DFT results

## rhombohedral ZnInGaO₄ (indium gallium zinc oxide) [R3m], nitrogen at the oxygen position (N_O), ordered model, (3 Ga + 1 Zn)-coordinated O site, charge -1, no free-carrier scattering, 1e20 defects/cm³, averaged over directions
r2SCAN + T-matrix and Boltzmann transport results
remark: this method missed its lab check on dopants that give free carriers; the defect's scattering is probably a little low; the real, disordered material conducts heat much less well
lattice contribution to thermal conductivity at 300 K including boundary scattering with L_b = 20 nm: 5.58 W/(m·K)
lattice contribution to thermal conductivity at 300 K including boundary scattering with L_b = 100 nm: 10.0 W/(m·K)
lattice contribution to thermal conductivity at 300 K including boundary scattering with L_b = 1000 nm: 17.0 W/(m·K)

## low quartz (silica), boron at the silicon position complexed with copper at an interstitial site (B_Si–Cuᵢ), charge +1, spin 1/2, about C1 symmetry, nucleus: Cu with 3 O at 1.84 to 2.00 Å and 1 B at 2.53 Å, part of the defect and with the most spin
r2SCAN on HSE06 geometries results
remark: transition-metal guests' couplings missed their lab check; much of the isotropic part may be the PAW potential's error; the orbital term is left out, and may be large
Fermi contact contribution to the ⁶³Cu hyperfine coupling: 39.5 MHz

## otherwise H-covered Ge(110), reaction Cl* + H* → HCl(g) (recombinative desorption) at two bonded surface atoms (Ge-Cl and Sn-H), 1.36 nm² cell
transition-state theory on HSE06-D3(BJ)//r2SCAN+rVV10 with a CCSD(T) cluster correction results
remark: r2SCAN+rVV10 missed its lab check on barriers
log k (base 10, s⁻¹), 300 °C: -3.8
log k (base 10, s⁻¹), 400 °C: -1.3
log k (base 10, s⁻¹), 500 °C: 0.6

## rutile TiO2, (111) film at +0.5% biaxial strain, space group C2/m, the ideal rutile cell's axes a ≤ b
LDA results
remark: the same calculation in r2SCAN+rVV10 missed its lab check; r2SCAN+rVV10 missed a lab check of how strain shifts anatase's soft mode; undoped rutile TiO2 comes out much too soft
soft TO mode frequency for E ∥ a: 106 cm-1
soft-mode frequency along the b axis: 106 cm-1
polar soft-mode frequency ω_SM along c: 88 cm-1
fraction of the a-axis ionic permittivity due to the soft mode: 0.58
fractional soft-mode contribution to ε_ion along b: 0.58
relative contribution of the soft mode to the lattice dielectric constant along c: 0.13

## hydroxylated monoclinic ZrO2(-111), with 4.5 bridging OH per nm², reaction O-H* + HfCp(OMe)3 → O-Hf(OMe)3* + CpH (HfCp(OMe)3 = (cyclopentadienyl)trimethoxohafnium), 1.33 nm² cell, gas at 10 Pa
transition-state theory on optB88-vdW//r2SCAN+rVV10 results
remark: r2SCAN+rVV10 missed its lab check on sticking probabilities
decadic logarithm of the reverse reaction rate constant, k in s⁻¹, at 250 °C: 5.3
log10 of the reactive sticking coefficient at 250 °C: 0.0

## bare (100) face of TiN, WCl5 adsorbed on a full inhibitor layer of butanethiol (bound by BuSH → C4H9S* + ½ H2; 5.6 per nm²), 1.78 nm² cell
transition-state theory on rev-vdW-DF2//r2SCAN+rVV10 results
remark: not checked against measurements; the reference layer relaxed to a lower form; with estimated vibrations
log10 of the rate coefficient for molecular desorption in s⁻¹ at 250 °C: 12.9

## a free-standing (111) film of 5 cation layers cut from polar orthorhombic (Pca21) HfO2, polar axis c, with 3 NH3 taken up on each face per 45 Å² cell
r2SCAN+rVV10 results
remark: not checked against measurements; includes the effect of the field from its faces' net charge
half the slab's total excess 2D stress along the 7.11 Å lattice vector (tensile positive): -0.20 N/m
surface excess stress per side of the slab, at right angles to the 7.11 Å cell axis (negative if compressive): 0.14 N/m
excess shear stress abs(σ_12) per slab surface (axis 1 along the 7.11 Å lattice vector): 0.10 N/m

## vapor-phase elimination of atomic F from InFBr₂ to give InBr₂
B2GP-PLYP-D3(BJ)//ωB97X-D3(BJ) results
remark: not checked against measurements
bond dissociation energy at 0 K: 4.38 eV

## aqueous oxidation of the Si-C bond of SiF3-CH3 (a cluster model of a low-k organosilicate) by peracetic acid, 3 further explicit waters, etchant at 1 mol/L, multistep oxidation
r2SCAN-D4/SMD//B3LYP-D4 results
remark: this method missed its lab check
ΔG‡(25 °C, largest rise from reactants or any earlier minimum): 76.5 kJ mol⁻¹
log10 of the pseudo-first-order Eyring rate constant per bond in s⁻¹ at 25 °C and 1 mol/L etchant: -0.6

## cymene adsorbed on Ru(10-11), cymene: p-cymene
optB88-vdW//rev-vdW-DF2 results
remark: the same calculation in rev-vdW-DF2 missed its lab check on binding energies
harmonic free energy of adsorption at 10 Pa and 200 °C: -1.38 eV
harmonic free energy of adsorption at 10 Pa and 300 °C: -1.07 eV
harmonic free energy of adsorption at 10 Pa and 400 °C: -0.76 eV

## isolated neutral Sn–Te atom pair, lowest electronic state found
scalar-relativistic r2SCAN results
energy of the HOMO with the atoms 0.35 Å apart: -6.44 eV
energy of the HOMO with the atoms 0.4 Å apart: -6.44 eV
energy of the HOMO with the atoms 0.45 Å apart: -5.70 eV
energy of the HOMO with the atoms 0.5 Å apart: -5.59 eV
energy of the HOMO with the atoms 0.6 Å apart: -4.80 eV
energy of the HOMO with the atoms 0.7 Å apart: -3.46 eV

## isolated neutral Ar–Ru atom pair, lowest electronic state found, relative to the separate atoms
scalar-relativistic MP2 results
remark: not checked against measurements; less sure, as one determinant describes the pair poorly
interatomic potential at 2.2 Å: 0.912 eV

## near-interface O vacancy with 2 N substituted for 2 O beside it, for amorphous Al₂O₃ on amorphous InGaZnO₄, 0.6 Å into the amorphous Al2O3 from interface 1
HSE06 results
remark: one site in one model; this method missed its lab check
14N isotropic hyperfine interaction at the main spin-bearing atom, charge state +3: 27.7 MHz

## the gas-phase reaction Al(CH3CH(CH3)O)(CH3)2 + Si(OCH3)(OSiH3)3 → Al(CH3CH(CH3)O)(CH3O)(CH3) + Si(CH3)(OSiH3)3, second reactant: a molecular model of a methoxy group; surface modeled: silica
PBE0-D3(BJ)//ωB97X-D3(BJ) results
remark: not checked against measurements
ΔH‡(298 K) relative to separated reactants on the singlet surface: 8.1 kJ mol⁻¹

## Sn2 cluster adsorbed on the bare (100) surface of distorted cubic TaN, lowest form found, unreacted with the surface
PBEsol results
remark: the same calculation in r2SCAN+rVV10 missed its lab check; the program warned about an electronic state; a soft, vacancy-free slab, unlike the real crystal
binding energy per atom relative to free atoms (positive = bound): 3.64 eV

## TiSi2 [Fddd], interstitial Ta
r2SCAN results
remark: not checked against measurements; a lower, disordered structure isn't counted; it pushes an atom of Ti off its site
E_sol(Ta) vs. bulk Ta: 2.75 eV

## missing O atom near the interface of amorphous ZrO₂ with amorphous Al₂O₃, 3.0 Å into the amorphous Al2O3 from interface 1, at a site bonded to 3 Al
TASK results
remark: one site in one model; the glass itself may hold the carrier; not converged with the cell's size; a lower structure may be missing; the same calculation in HSE06 missed its lab check
+2/0 trap level above the valence band edge of amorphous ZrO₂: 3.86 eV

## gaseous PCl2(NEt2), name: dichloro(diethylamino)phosphine
ωB97M-V//ωB97X-D3(BJ) results
remark: not checked against measurements
vertical IE: 9.09 eV
AEA: 0.78 eV
E(neutral) − E(anion) at the anion's equilibrium geometry: 3.11 eV

## 6.25 cat.% Ce-doped tetragonal HfO₂ (P42/nmc), dopants filling adjacent cation planes in turn normal to the polar-phase c axis, stress-free, Hf30Ce2O64 cell
r2SCAN+rVV10 results
remark: not checked against measurements
computed band gap E_g (counting any defect levels): 2.67 eV

## antipolar orthorhombic (Pbca) HfO2 with Al on 12.5% of the cation sites and compensating vacancies on 3.12% of the O sites, with the dopants filling adjacent cation planes in turn, normal to the polar phase's c axis, stress-free, Hf28Al4O62 cell
r2SCAN results
remark: not checked against measurements
shortest lattice parameter of the pseudocubic cell: 4.976 Å
intermediate pseudo-cubic cell parameter: 5.018 Å
longest cell edge in the pseudocubic setting: 5.186 Å

## 3-monolayer-thick InSe film stacked AbbA/BccB/CaaC from bottom to top, sites lettered from the bottom, anions in capitals
rev-vdW-DF2 results
remark: not checked against measurements
VB edge position relative to E_vac on the upper side: -5.707 eV
conduction band minimum relative to the top vacuum level: -4.989 eV

## amorphous 4:2:3 indium-gallium-zinc oxide, Ga atom (bonded to 4 O; 3.63 Å from the defect) at an O vacancy holding one H (charge -1; as H on metal; the missing O was bonded to 2 In and 2 Zn; nearest metals In at 2.1 Å, Zn at 2.2 Å, Zn at 2.3 Å, In at 2.4 Å and In at 2.8 Å)
LAK on r2SCAN geometries results
remark: such values missed their lab check; a learned potential made the glass; it may ionize in a larger cell; metals trap two of the electrons, and in HSE06 such forms are almost never as stable as charge +1
C_Q(⁷¹Ga): 14.8 MHz

## gas-phase reaction InH2F → InH + HF
transition-state theory on PBE0-D3(BJ) results
remark: not checked against measurements
log10 of the high-pressure-limit rate constant in s⁻¹ at 200 °C: -5.3
log10 of the high-pressure-limit rate constant in s⁻¹ at 300 °C: -2.0
log10 of the high-pressure-limit rate constant in s⁻¹ at 400 °C: 0.3

## clean Si(001)-(2×1) surface, ε_xx = ε_yy = −3.0%, reaction SiH2Cl2(g) → SiH2Cl* + Cl* (dissociative adsorption; the two halves go to the two atoms of one dimer) at whichever two nearby dimer atoms give the lowest path (bare Si and bare Si), 2.22 nm² cell
r2SCAN+rVV10 results
remark: this method missed its lab check on barriers
forward reaction barrier from the adsorbed state: 0.11 eV
transition state energy with respect to the isolated reactants: -0.35 eV
reverse activation energy: 1.93 eV
effective energy barrier (largest climb from any state to any later state on the path): 0.11 eV

## surface reaction SiCl₂OCH(CH₂N(CH₃)₂)(CH₃)(ads) → SiClOCH(CH₂N(CH₃)₂)(CH₃)(ads) + Cl(ads) on NiSi₂(111) with Si termination
optB88-vdW//rev-vdW-DF2 results
remark: not checked against measurements
energy of reaction with all species adsorbed separately: 0.33 eV

## pristine Mo(110), reaction MoOCl4 → MoCl4* + O* at a full inhibitor layer of acetylacetone (enol) (bound by Hacac → C5H7O2* + ½ H2; 3.3 per nm²), 1.54 nm² cell
r2SCAN+rVV10 results
remark: not checked against measurements; from a constrained structure, not a true saddle; the adsorbed precursor is ionized, so this holds only at about one per cell; the inhibitors move aside, over an unknown barrier
transition-state energy relative to the adsorbed state: 0.66 eV

## amorphous Si₃N₄ with 4.3 NH₂ and 4.3 NH per 100 Å² of surface, reaction [C6H4N3]* + MoCl5 → Cl* + [C6H4N3]MoCl4 at a full inhibitor layer of benzotriazole (bound by benzotriazole + NH2* → C6H4N3* + NH3; 3.4 per nm²), less one molecule per cell,, 1.16 nm² cell
r2SCAN+rVV10 results
remark: not checked against measurements; its edge-sharing tetrahedra may be unusually reactive; one patch of a glass that a learned potential made; the slab has a lower form
TS energy relative to separated reactants: -0.16 eV
transition-state energy relative to the adsorbed state: 1.09 eV
ΔE_r for forming the adsorbed products from the non-interacting reactants: -0.75 eV
ΔE, separated reactants → separated products: 0.26 eV

## excess Mo atom in non-crystalline HfSiO₄, charge +3, Fermi level at mid-gap, mean over cells' lowest sites
r2SCAN results
remark: not checked against measurements; a learned potential made the glass
incorporation energy with respect to bulk Mo: 2.08 eV
solution energy relative to a free Mo atom: -3.54 eV

## Re(0001) with 1.0 F per nm² on its terrace, etch step *ReF2 + *F → ReF3(g) (the Re is an adatom, and takes F from the terrace), 1.05 nm² cell
RPBE//r2SCAN+rVV10 results
remark: not checked against measurements
reaction energy to the adsorbed products, before desorption: -0.05 eV

## the reaction N2H4* + F* → NH2NH* + HF* on Ir(211)
rev-vdW-DF2 results
remark: not checked against measurements
energy of reaction with all species adsorbed separately: 0.32 eV

## isolated neutral N–Ag atom pair, lowest electronic state found, relative to the separate atoms
scalar-relativistic Hartree-Fock results
remark: not checked against measurements
interatomic potential at 1.6 Å: 3.813 eV
interatomic potential at 1.8 Å: 1.596 eV
interatomic potential at 2 Å: 0.712 eV

## pristine W(110), reaction MoO2Cl2 → MoCl* + O* + O* + Cl* (in which further bonds part too), 1.13 nm² cell
r2SCAN+rVV10 results
remark: other bonds change too
transition-state Bader charge of the reacting Mo atom: 1.01 e
transition-state Bader charge of the reacting O atom: -1.15 e